Simulation summary

At the PET-OMat-S (machine-learned potential) level, Rb2AuBi in Cmcm (on the lattice of Rb2AgBi) (remark: without LO-TO splitting) shows a highest phonon wavenumber at q = 0 (without LO–TO splitting) of 135 cm⁻¹.
According to HLE17, Zn2SeTe in P3m1 has an electron band mass of 0.16 m_0.
At the MACE-MPA-0 (machine-learned potential) level, CaCo2Ge2 in Fmmm shows a maximum phonon frequency at Γ (simulation cell) of 269.7 cm⁻¹.
According to WC, Sc4Ru in I4/m has a D(E) averaged from about 0.2 eV below to about 0.2 eV above EF of 1.128 states/eV per atom.